Formula & Case & Theory & Remark & Isotropic hyperfine parameter for ⁶⁹Ga [MHz] & ⁶⁹Ga principal HFCC (smallest in magnitude) [MHz] & Principal ⁶⁹Ga hyperfine coupling constant of intermediate magnitude [MHz] & Principal value of A(⁶⁹Ga) with the largest magnitude [MHz] \\
\hline
non-crystalline In–Ga–Zn oxide with [In]:[Ga]:[Zn] = 1:1:4 & Ga atom (neighbours O at 1.81, 1.83 and 1.85 Å; nearest metal Zn at 2.80 Å; 1.88 Å from the defect) with the most spin in its sphere at an O vacancy (charge +1; the missing O was bonded to 1 Ga and 2 Zn; nearest metals Zn at 1.8 Å, Ga at 1.9 Å, Zn at 2.3 Å, Zn at 3.5 Å and Zn at 3.6 Å) & LAK on r2SCAN geometries & not checked against measurements; a learned potential made the glass; the isotropic part lacks core polarization; this form is never the stable one in HSE06 & 970 & 909 & 911 & 1091 \\